PbMgLa2 [P63/mmc]
functional: PBEsol
density: 7.012 g cm⁻³
average nearest-neighbor distance: 3.011 Å
cell parameter a: 5.303 Å
unit cell dimension c: 9.906 Å
average of the 11 shortest interatomic distances from the La site: 3.436 Å

copper zinc tin selenide (Cu2ZnSnSe4) [Fmm2]
functional: PBE
density: 5.427 g cm⁻³
average nearest-neighbor distance: 2.466 Å
observed: Cu2ZnSnSe4 (tetragonal, I-4): density 5.68 g/cm³

ordered WS1.5Te0.5 [P-3m1], P3m1-type order, 5% pairs of dissimilar atoms
functional: PBE+D3(BJ)
density: 8.647 g cm⁻³
average nearest-neighbor distance: 2.465 Å
cell parameter a: 3.232 Å
unit cell dimension c: 25.12 Å

AlGaSc4As6 [P3m1]
functional: PBEsol
density: 3.855 g cm⁻³
average nearest-neighbor distance: 2.543 Å
cell parameter a: 4.214 Å
unit cell dimension c: 20.33 Å
average of the 4 shortest interatomic distances from the Sc site: 2.587 Å

AlIn3P2As2 [Pmm2]
functional: r²SCAN
density: 4.738 g cm⁻³
average nearest-neighbor distance: 2.496 Å
cell parameter a: 4.155 Å
lattice constant b: 8.351 Å
unit cell dimension c: 5.891 Å
average of the 4 shortest interatomic distances from the Al site: 2.440 Å

Mn3Pt [Pm-3m]
functional: PBE
remark: not the ground state
density: 12.33 g cm⁻³
average nearest-neighbor distance: 2.578 Å
cell parameter a: 3.646 Å
average of the 12 shortest interatomic distances from the Mn site: 2.578 Å
observed: a = 3.834 Å (γ', ordered Cu3Au type)

Zn2Ge [Fm-3m]
functional: r²SCAN
density: 6.375 g cm⁻³
average nearest-neighbor distance: 2.582 Å
cell parameter a: 5.962 Å
average of the 4 shortest interatomic distances from the Zn site: 2.582 Å

In2PF [P4/nmm]
functional: PBEsol
density: 5.596 g cm⁻³
average nearest-neighbor distance: 2.530 Å
cell parameter a: 3.814 Å
unit cell dimension c: 11.41 Å
average of the 5 shortest interatomic distances from the P site: 2.707 Å

HfLaNO2 [Pmma]
functional: PBE
density: 8.449 g cm⁻³
average nearest-neighbor distance: 2.158 Å
cell parameter a: 5.972 Å
lattice constant b: 3.989 Å
unit cell dimension c: 5.997 Å
average of the 6 shortest interatomic distances from the Hf site: 2.094 Å

NiPTe3 [R-3]
functional: rev-vdW-DF2
density: 6.557 g cm⁻³
average nearest-neighbor distance: 2.520 Å
cell parameter a: 6.905 Å
unit cell dimension c: 17.39 Å
average of the 6 shortest interatomic distances from the Ni site: 2.613 Å

aluminium antimonate (AlSbO4) [C2221], at 1.5 GPa
functional: PBE
density: 3.598 g cm⁻³
average nearest-neighbor distance: 1.788 Å
d_min(Al–any atom): 1.766 Å

Zr2BiNaO6 [Pmm2]
functional: PBEsol
density: 6.001 g cm⁻³
average nearest-neighbor distance: 2.108 Å
cell parameter a: 4.054 Å
lattice constant b: 8.291 Å
unit cell dimension c: 4.202 Å
average of the 8 shortest interatomic distances from the Bi site: 2.619 Å

HgAuAgSiS4 [I-4]
functional: LDA
density: 6.524 g cm⁻³
average nearest-neighbor distance: 2.272 Å
cell parameter a: 5.524 Å
unit cell dimension c: 11.04 Å
average of the 4 shortest interatomic distances from the S site: 2.401 Å

In6N5P [P3m1]
functional: r²SCAN
density: 6.407 g cm⁻³
average nearest-neighbor distance: 2.197 Å
cell parameter a: 3.633 Å
unit cell dimension c: 17.91 Å
mean first-shell distance at the In site: 2.189 Å

PbRb2GeO4 [C2]
functional: r²SCAN
density: 4.992 g cm⁻³
average nearest-neighbor distance: 2.120 Å
cell parameter a: 7.590 Å
lattice constant b: 9.019 Å
unit cell dimension c: 5.785 Å
angle β between the conventional lattice vectors a and c: 120.1 degrees

Ni5Ge3 [Cmmm]
functional: PBEsol
density: 9.101 g cm⁻³
average nearest-neighbor distance: 2.406 Å
cell parameter a: 6.416 Å
lattice constant b: 7.640 Å
unit cell dimension c: 3.807 Å
average of the 12 shortest interatomic distances from the Ge site: 2.589 Å

indium mononitride (InN) [P63/mmc]
functional: PBEsol
density: 8.267 g cm⁻³
average nearest-neighbor distance: 2.349 Å
cell parameter a: 3.255 Å
unit cell dimension c: 5.641 Å
d_min(In–any atom): 2.349 Å
observed: InN (wurtzite, P63mc): density 6.88 g/cm³ (300 K)

ruthenium monosilicide (RuSi) [P63/mmc], optimized from the NiAs prototype
functional: r²SCAN
density: 7.585 g cm⁻³
average nearest-neighbor distance: 2.422 Å
cell parameter a: 3.318 Å
unit cell dimension c: 5.931 Å
d_min(Ru–any atom): 2.422 Å
observed: RuSi (FeSi type, P213): density 8.25 g/cm³

α-quartz silicon(IV) oxide [P3221]
functional: r²SCAN
density: 2.627 g cm⁻³
average nearest-neighbor distance: 1.612 Å
cell parameter a: 4.925 Å
unit cell dimension c: 5.423 Å
d_min(Si–any atom): 1.612 Å
observed: density 2.65 g/cm³ (β-quartz (low-temperature, trigonal), 298 K), a = 4.913, c = 5.404 Å (quartz (low, below 573 C))

TaSi3C3Sn [P3m1]
functional: PBEsol
density: 6.353 g cm⁻³
average nearest-neighbor distance: 1.996 Å
cell parameter a: 3.155 Å
unit cell dimension c: 12.73 Å
average of the 4 shortest interatomic distances from the Ta site: 2.661 Å

copper thiogallate (CuGaS2) [P63/mmc]
functional: PBEsol
density: 4.321 g cm⁻³
average nearest-neighbor distance: 2.197 Å
cell parameter a: 3.580 Å
unit cell dimension c: 13.67 Å
average of the 4 shortest interatomic distances from the S site: 2.361 Å
observed: CuGaS2 (gallite, I-42d): density 4.36 g/cm³

Nb4CN2 [I4/mmm]
functional: PBEsol
density: 8.239 g cm⁻³
average nearest-neighbor distance: 2.134 Å
cell parameter a: 4.381 Å
unit cell dimension c: 8.644 Å
mean first-shell distance at the Nb site: 2.174 Å

shandite-type Tl2Ni3S2
functional: PBEsol
density: 9.277 g cm⁻³
average nearest-neighbor distance: 2.318 Å
cell parameter a: 5.419 Å
unit cell dimension c: 13.70 Å
mean first-shell distance at the Tl site: 2.789 Å

BaPbZr2O6 [P4/mmm]
functional: r²SCAN
density: 7.062 g cm⁻³
average nearest-neighbor distance: 2.260 Å
cell parameter a: 4.185 Å
unit cell dimension c: 8.364 Å
average of the 12 shortest interatomic distances from the Pb site: 2.952 Å